First-principles data

| crystal | symmetry | system | theory | remark | result |
|---|---|---|---|---|---|
| diamond-cubic Ge | Fd-3m | interstitial Cr, in its lowest form at each charge | r²SCAN | - | one third of the trace of the isotropic elastic dipole tensor, Tr(P)/3, in the +1 charge state with the Fermi energy at the valence-band edge (positive if the defect expands the lattice) 6.0 eV |
| diamond cubic Si | Fd-3m, cubic | W interstitial defect (W_i), most stable configuration on the diffusion path | PBEsol | the same calculation in r2SCAN missed its lab check | diagonal component of the isotropic elastic dipole tensor, P11 = P22 = P33 (charge state 0, positive for lattice expansion) 0.6 eV |